{"formula": "an isolated pair of neutral Mg and Pt atoms", "case": "lowest electronic state found, classical scattering by the repulsive part of the potential, by centre-of-mass energy", "xc": "scalar-relativistic ωB97M-V", "remark": "not checked against measurements", "diffusion cross section at 100 eV [Å²]": 3.83, "diffusion cross section at 300 eV [Å²]": 2.34, "diffusion cross section at 1000 eV [Å²]": 1.21, "diffusion cross section at 3000 eV [Å²]": 0.608}
{"formula": "wurtzite ZnO", "sg": "P63mc", "case": "Si on Zn's site next to a vacancy of Zn, in the lowest form on its migration path", "xc": "r2SCAN", "remark": "a rival form or path lies close; not checked against measurements", "relaxation volume in charge state 0 [Å^3]": -3.4}
{"formula": "cleavage of the Ga–O bond in the Ga(OH)₂(H₂O)–OSn(OH)₃ cluster (a model of In, Ga, Zn or Sn oxide, e.g. IGZO or ITO) by aqueous HCl", "case": "3 additional explicit water molecules, 1 M preassociated etchant, incoming ligand binds to the metal first", "xc": "ωB97M-V/C-PCM//B3LYP-D4", "remark": "this method missed its lab check; the vibrations don't confirm a saddle; includes the metal's uptake of water; the metal may hold too few waters; forms with a further bridge, which can be much lower, were left out", "ΔG‡(TS2) with respect to the separated reactants for Ga–O bond scission at 25 °C [kJ/mol]": -97.8}
{"formula": "hydroxylated monoclinic HfO2(-111), with 2.3 terminal OH and 2.3 bridging OH per nm²", "case": "Hf atom (in C6H16HfN2; bonded to 2 N, and to 3 O of the surface) of the adsorbed product of the step O-H* + O-Hf(NEtMe)3* → (O)2Hf(NEtMe)2* + HNEtMe (earlier: Hf(NEtMe)4 binds at O-H and loses NEtMe as HNEtMe), coverage 0.76 per nm²", "xc": "r2SCAN ΔSCF on r2SCAN+rVV10 geometries", "remark": "its lab check passed, but had no case like this; its calibration, in a metal, may not carry over; the product may have lower forms; less sure for a transition metal in a compound", "Hf 4f7/2 BE (vs. E_vac of the adsorbate-free surface, one-point calibration to experiment) [eV]": 20.57}
{"formula": "reactant complex of the gas-phase ligand exchange Ir(acac)(CO)2 + AlH3 → IrH(CO)2 + AlH2(acac)", "case": "singlet; acac: acetylacetonate", "xc": "ωB97X-D3(BJ)", "iridium–oxygen distance for the bond that the reaction cleaves [angstrom]": 2.06, "Mayer bond order of the Ir–O bond broken in the reaction": 0.71, "aluminum–hydrogen distance for the bond that the reaction cleaves [angstrom]": 1.60, "Mayer bond order of the Al–H bond broken in the reaction": 0.92, "r_Ir–H (bond formed during the reaction) [angstrom]": 3.15, "Ir-H Mayer bond order (bond formed by the reaction)": 0.00}
{"formula": "reaction Ti(Cp)* → Ti(cyclo[CCHCHCHCH])* + H* on Al-terminated Al3Ti(110)", "xc": "rev-vdW-DF2", "remark": "this method puts whole depositions too far uphill", "ΔE_r (each adsorbed species calculated separately) [eV]": 0.64}
{"formula": "NbP", "sg": "I4₁md, tetragonal", "xc": "PBEsol + non-self-consistent spin-orbit coupling on rescaled r2SCAN geometries", "bulk electronic density of states at E_F [states/(eV atom)]": 0.0478}
{"formula": "Ir_6 on single-layer WSe₂", "case": "minimum-energy piled-up or vertical arrangement", "xc": "r2SCAN+rVV10", "shortest Ir-Ir distance in the cluster [angstrom]": 2.35, "shortest distance to a surface Se atom [angstrom]": 2.34, "total Bader charge of the cluster [e]": -0.04, "Hirshfeld net spin population N↑ − N↓ of the cluster [μ_B]": 3.8, "binding energy of the cluster to the surface, relative to the free cluster in the same frozen geometry (positive if bound) [eV]": 4.25}
{"formula": "SiF(SiH₃)₃ + H₂O → HF + Si(OH)(SiH₃)₃ (in water)", "case": "undissociated solutes at 1 mol L⁻¹ in pure water, no explicit solvent molecules", "xc": "PBE0-D3(BJ)/SMD//B3LYP-D4", "remark": "checked against only a few measurements; the continuum hydrates HF too weakly", "Gibbs free energy of reaction at 25 °C [kJ/mol]": 28.7}
{"formula": "fluorine-passivated Si(100)-2×1 surface with a single F on every dimer atom", "case": "C atom (in C5H5N; bonded to H, N and C, and to Si of the surface) of reacted pyridine (inserted into a surface Si-Si bond), θ = 0.85 nm⁻²", "xc": "PBEsol ΔSCF on r2SCAN+rVV10 geometries", "remark": "not checked against measurements; other products may be lower", "core-level C 1s binding-energy shift (relative to C bonded to H, N and C in gaseous pyridine) [eV]": -0.12}
{"formula": "pseudomorphic Ge₀.₈₇₅Sn₀.₁₂₅(001)-2×1 on the Ge lattice (−1.9% strain), with co-adsorbed H on sites surrounding the reaction site", "case": "reaction Cl* + H* → HCl(g) (recombinative desorption) at the two atoms of one dimer (Ge-Cl and Ge-H), lateral cell area of 2.56 nm²", "xc": "r2SCAN+rVV10", "remark": "this method missed its lab check on barriers; one random arrangement of the alloy", "energy barrier [eV]": 1.75, "E_b,rev referenced to the adsorbed products [eV]": 0.01, "ΔE‡_overall, largest rise from any state to a subsequent one, desorption step included [eV]": 1.96}
{"formula": "BrF3 adsorbed on α-cristobalite SiO2(101) with 4.9 single silanols per nm²", "case": "coverage 0.61 per nm², intact", "xc": "rev-vdW-DF2//r2SCAN+rVV10", "remark": "the same calculation in r2SCAN+rVV10 missed its lab check", "adsorption energy E_ads (negative = exothermic) [eV]": -0.86}
{"formula": "the reaction SiCl2N(C(CH3)(NCH3))(CH3)* → Me-amd* + SiCl2* on Co/Si-terminated CoSi(100)", "case": "Me-amd: N,N'-dimethylacetamidinate", "xc": "rev-vdW-DF2", "remark": "this method missed its lab check", "activation energy from the adsorbed reactant [eV]": 0.54}
{"formula": "bare Ge(111)-(2×2) surface with adatoms", "case": "reaction Si2H6(g) → Si2H5* + H* (dissociative adsorption; Si2H5 goes to the Ge rest atom and H to the Ge adatom) at an adatom and the nearest rest atom (bare Ge and bare Ge), lateral cell area of 1.66 nm²", "xc": "r2SCAN+rVV10", "remark": "this method missed its lab check on barriers; a lower path may exist", "ΔE‡ (from the adsorbed state) [eV]": 0.75, "transition state energy with respect to the isolated reactants [eV]": 0.39, "reverse barrier [eV]": 1.45, "ΔE‡_overall, largest rise from any state to a subsequent one [eV]": 0.75}
{"formula": "gas-phase reaction SiH3(NEt2) + H2O → SiH3(OH) + HNEt2", "xc": "transition-state theory on PBE0-D3(BJ)", "remark": "not checked against measurements; the barrier from the reactants' complex may be much higher", "log10(k′/s⁻¹), with k′ the pseudo-first-order rate constant at 100 Pa co-reactant and 200 °C": -4.9, "log10(k′/s⁻¹), with k′ the pseudo-first-order rate constant at 100 Pa co-reactant and 300 °C": -3.7, "log10(k′/s⁻¹), with k′ the pseudo-first-order rate constant at 100 Pa co-reactant and 400 °C": -2.9}
{"formula": "CH₂C(C)CH₂* → CH₂C(C)CH* + H* on the Si-terminated tetragonal MoSi₂(112) surface", "xc": "harmonic transition-state theory on optB88-vdW//rev-vdW-DF2", "remark": "the same calculation in rev-vdW-DF2 missed its lab check on barriers; the surface itself rearranges", "log10 k_f(200 °C) in s⁻¹": -1.0, "log10 k_f(300 °C) in s⁻¹": 1.3, "log10 k_f(400 °C) in s⁻¹": 2.9, "base-10 logarithm of the per-site reverse rate constant in s⁻¹ at 300 °C and unit coverages": 0.1}
{"formula": "TiN(100) (clean surface)", "case": "reaction RuCp2 → C10H9Ru* + H* (by C-H scission, with the H going to the surface's N; RuCp2 = bis(cyclopentadienyl)ruthenium) at a full inhibitor layer of aniline (bound by aniline → C6H6N* + ½ H2; 4.5 per nm²), 10 Pa gas pressure, 1.78 nm² cell", "xc": "transition-state theory on optB88-vdW//r2SCAN+rVV10", "remark": "not checked against measurements; from a constrained structure, not a true saddle; its electronic state is in doubt; with estimated vibrations", "log10 of the rate constant from the adsorbed state in s⁻¹ at 250 °C": -32.8}
{"formula": "Mo_2 cluster on β-Si₃N₄(101̄0) with 4.5 NH₂ and 4.5 NH groups per nm²", "case": "without surface reaction", "xc": "HSE06+D3(BJ)//r2SCAN+rVV10", "remark": "the same calculation in r2SCAN+rVV10 missed its lab check; may include a change of the surface itself; the flat form isn't level", "energy of the heaped or upright form less the flat-lying form [eV]": -0.16}
{"formula": "amorphous InGa₃Zn₂O₈ with an amorphous HfO₂ overlayer", "case": "O atom (bonded to 3 Hf at 2.10 to 2.12 Å; 1.7 Å into the amorphous HfO2 from the interface) in a stack", "xc": "PBEsol ΔSCF on HSE06 geometries", "remark": "atoms' shifts narrowly missed their lab check; one small model of the interface; includes this model's interface dipole", "O 1s binding energy shift relative to the average inside the amorphous InGa₃Zn₂O₈ [eV]": -0.41, "initial-state O 1s core-level shift with respect to the average line position inside the a-InGa₃Zn₂O₈ [eV]": -0.45, "screening contribution to the O 1s binding energy shift relative to the average in the amorphous InGa₃Zn₂O₈ interior [eV]": 0.04}
{"formula": "second transition state in the aqueous cleavage of the Si-O bond of Si(OH)3-OSiH3 (a cluster model of SiO2) by acid hydrolysis with H3O⁺", "case": "1 further explicit water, etchant at 1 mol/L, associative path; at this point: Si-O breaks and H transfer", "xc": "ωB97M-V/SMD//B3LYP-D4", "Si(central)–O(leaving) Wiberg index": 0.20, "IAO charge on the central Si atom [e]": 1.93, "q_IAO(leaving O) [e]": -0.84}
{"formula": "WO₃(001) (monoclinic phase, bare surface)", "case": "etch step COF2(g) → COF (on 1 O) + F (on 1 W) (COF2 breaking its C-F bond), A = 1.08 nm² per surface cell", "xc": "r2SCAN+rVV10", "remark": "not checked against measurements; a higher saddle may lie on the way", "barrier height measured from the adsorbed state [eV]": 1.23, "TS energy relative to separated reactants [eV]": 0.42, "reverse barrier [eV]": 0.55, "max_(i<j) (E_j − E_i) along the reaction path [eV]": 1.23}
{"formula": "amorphous oxide with a metal composition of In:Ga:Zn = 10:1:1", "case": "Ga atom (bonded to 4 O; 3.92 Å from the defect) at an O vacancy holding one H (charge +1; as H on metal; the missing O was bonded to 3 In; nearest metals In at 2.1 Å, In at 2.2 Å, In at 2.3 Å, In at 3.5 Å and In at 3.8 Å)", "xc": "r2SCAN", "remark": "such values missed their lab check; a learned potential made the glass", "⁷¹Ga NMR quadrupolar coupling parameter C_Q [MHz]": 16.3, "EFG asymmetry parameter η": 0.78}
{"formula": "Pd", "sg": "Fm-3m", "case": "slip by 1/6[11-2] on (111)", "xc": "RPBE on r2SCAN geometries", "remark": "not checked against measurements", "γ_us (normal relaxation only) [mJ/m²]": 195, "γ-surface energy at the full slip vector, atoms relaxed only perpendicular to the slip plane [mJ/m²]": 128}
{"formula": "reaction SiH(SiH₃)₂-SiH₃ + HF (Si-Si cleavage, aqueous, Si cluster model)", "case": "direct mechanism with no adduct intermediate, 3 additional explicit waters, etchant concentration 1 mol/L", "xc": "LC-ωPBE-D3(BJ)/SMD//B3LYP-D4", "remark": "this method missed its lab check", "ΔG‡ at 25 °C (maximum rise in G from the reactants or any prior minimum) [kJ/mol]": 132.0, "log10 of the Eyring rate constant per bond (s⁻¹) at 25 °C and 1 M etchant": -10.3}